InSe [C2/m] by optPBE-vdW (remark: doubtful) -> m$_e$* 0.21 m0; vs observed: InSe (phase not stated): electron mass 0.143 m_e
COTe [R3m] by rVV10 -> m$_e$* 0.94 m0